Calculated properties

Q: What does DFT (r2SCAN) give for a Zn atom (bonded to 5 O; 3.52 Å from the defect) at interstitial H (charge -1; as H on metal; nearest metals Ga at 1.6 Å, Ga at 3.3 Å, Zn at 3.5 Å, Zn at 3.5 Å and Ga at 3.6 Å) in amorphous InGaZnO4 with a low mass density of 4.75 g cm⁻³ (remark: such values missed their lab check; a learned potential made the glass; usually not the lowest form at this charge; includes a lasting rearrangement of the glass)?
A: The electric quadrupole interaction constant C_Q(⁶⁷Zn) is 16.7 MHz and the EFG asymmetry parameter η is 0.87.